{"formula": "triclinic Zn₃Hg₃S₅Se", "sg": "P1", "xc": "r2SCAN meta-GGA", "formation enthalpy [eV atom⁻¹]": -0.6}
{"formula": "Pb4SnS4Te", "sg": "I4mm", "xc": "PET-OMAD-S (machine-learned potential)", "formation enthalpy [eV atom⁻¹]": -0.5}
{"formula": "tetragonal GdLi₂Au₃", "sg": "P4/mmm", "xc": "HSE06 hybrid DFT", "remark": "doubtful: it includes the strain energy of another functional's geometry", "formation enthalpy [eV atom⁻¹]": -0.6}
{"formula": "monoclinic C₄H₈N₂S₂", "sg": "C2/c", "xc": "rev-vdW-DF2", "formation enthalpy [eV atom⁻¹]": 0.0}